Computed values

cubic TiBaO3 in Pm-3m
functional: r²SCAN
computed E_g^dir: 2.381 eV
expt.: band gap = 3.41 eV (thermal gap from high-temperature equilibrium conductivity (above 600 C), conductivity minimum vs PO2)

elpasolite LaLiCs2I6
functional: PBEsol
G_H: 7.35 GPa
E_VRH: 18.98 GPa
C11: 26.92 GPa
C12: 9.33 GPa
C44: 6.51 GPa

CsLaNF in R3m, -3% uniaxial strain along [11-20]
functional: PBE
total energy per atom referenced to zero strain: 5.624 meV per atom
applied uniaxial stress (σ > 0 for tension): -2.553 GPa

TiHfSr2O6 in Pmm2, (001) plane strained biaxially by +2.4%
functional: SevenNet-0 (machine-learned potential)
atomic volume: 13.8 Å³ per atom